Within DFT (r2SCAN), a Ga atom (bonded to 4 O; to 5 O without the defect; 2.46 Å from the defect) at an O vacancy holding one H (charge +1; as H on metal; the missing O was bonded to 3 Ga and 1 Zn; nearest metals Ga at 2.1 Å, Zn at 2.2 Å, Ga at 2.4 Å, Ga at 2.5 Å and Ga at 3.1 Å) in low-density amorphous InGaZnO4 (5.53 g/cm³) (remark: such values missed their lab check; a learned potential made the glass; the structure isn't a minimum in HSE06) is found to have a ⁷¹Ga QCC (C_Q) of 12.4 MHz and an electric-field-gradient (EFG) asymmetry η of 0.40.